According to HSE, RuTaCN (Amm2) has a computed energy gap of 0.00 eV.